Simulation summary

At the DFT (r2SCAN) level, an In atom (neighbours O at 2.05, 2.08, 2.08, 2.27 and 2.48 Å; nearest metal In at 3.17 Å; 4.04 Å from the defect) at an O vacancy (charge +1; the missing O was bonded to 2 In and 1 Zn; nearest metals In at 2.0 Å, In at 2.1 Å, Zn at 2.1 Å, Ga at 2.9 Å and Zn at 3.4 Å) in InGaZnO4 quenched into the amorphous state at 3 K ps⁻¹ (remark: a learned potential made the glass; this form is never the stable one in HSE06) shows a s-orbital spin population in the atom's PAW sphere of 0.005 electrons, a l = 1 projected spin population in the atom's PAW augmentation sphere of 0.003 electrons and a d-projected spin population within the atomic PAW sphere of 0.001 electrons.